Calculated properties

## Si(100)-(2×1), with one F on each dimer atom, etch step (*Si)SiF3 → *SiF + SiF2(g) (SiF2 leaving; once the site has reacted with 2 F2; Ge in place of one of the site's Si neighbours), 1.18 nm² cell
ωB97M-V//r2SCAN+rVV10 results
remark: r2SCAN+rVV10 missed its lab check on barriers
activation barrier: 2.19 eV
reverse barrier (from an intermediate): 0.10 eV
overall barrier (largest rise from any state to a later one, desorption included): 2.34 eV